Simulation summary

NbTa4C5 in C2/m, (100) slab, thickness t = 18.3 Å
functional: DFT-PBE
average nearest-neighbor distance: 2.162 Å
film thickness t from the outermost nuclear positions: 17.05 Å
minimum distance between any two atoms: 2.024 Å

SiSeS in I2_12_12_1
functional: DFT-HSE06
remark: doubtful: it includes the strain energy of another functional's geometry
ΔE_mix vs. I-42d SiS2 and I-42d SiSe2: 7.250 meV atom⁻¹

BiSb3Te6 in Pm
functional: PBE+D3(BJ)
density ρ: 6.833 g/cm³
average nearest-neighbor distance: 3.023 Å
lattice constant a: 7.446 Å
lattice constant b: 4.286 Å
cell length c: 10.47 Å
angle between the a and c axes of the conventional cell: 103.1 degrees

V5S4 in I4/m, N substitutional on S, substitution level 1/12
functional: DFT-r2SCAN
N(E) within ~0.4 eV of E_F: 0.599 states/eV per atom

AlLaO3 in I4/mcm, Hg substitutional on Al, substitution level 1/8
functional: DFT-PBEsol
net magnetic moment of the simulation cell (spin only): 1 μB
largest on-site spin moment: 0.239 μB

MnFePtNi in P4mm, (110) surface, 7.6 Å film
functional: DFT-r2SCAN
remark: doubtful: it includes the strain energy of another functional's geometry
surface energy per unit area: 2.01 J/m^2

PbCs2GeI6 in Fm-3m
functional: DFT-PBEsol
mean atomic volume: 44.1 Å³/atom

Ti2ZrHfSi4 in P-1
functional: WC
N(E) within ~0.4 eV of E_F: 0.373 states/eV per atom